Compound, Case, Functional, Remark, Average Ta nearest-neighbor distance [angstrom], Shortest bond length around Ta [angstrom], Maximum nearest-neighbor (NN) distance d_max of Ta [angstrom], Deviation of the tantalum position from the ideal site [angstrom], Average first-nearest-neighbor (1NN) distance at the host site prior to substitution [angstrom]
Zn2SnO4 (P4122) with Ta on 6.25% of the Sn sites (7.7×10²⁰ cm⁻³), "periodic array of neutral dopants, at the undoped r2SCAN lattice, site symmetry 2", r2SCAN meta-GGA, not checked against measurements, 2.010, 1.918, 2.111, 0.08, 2.076